germanium dangling bond with two Si back-bonds and one Ge back-bond near the SiO2/Si0.5Ge0.5(001) interface, Si0.5Ge0.5 relaxed, z = 0.5 Å into Si0.5Ge0.5, with z = 0 at interface 2 / r²SCAN (remark: one site in one model; shallow levels aren't counted) / lowest-energy charge state over the entire Si0.5Ge0.5 bandgap -1 e
Si dangling bond (backed by one Ge, one O and one Si) with added OH near the interface of HfO2/SiO2 on Si0.5Ge0.5(001) strained to Si, 0.6 Å into the Si0.5Ge0.5 from interface 1, its upper (001) face against SiO2 / HISS (remark: one site in one model; shallow levels aren't counted; a lower structure may be missing) / lowest-energy charge state over the entire Si0.5Ge0.5 bandgap 0.00 e